{"compound": "Ca4IrAl3Si2", "space_group": "Amm2", "method": "r2SCAN", "ΔHf [eV per atom]": -0.49}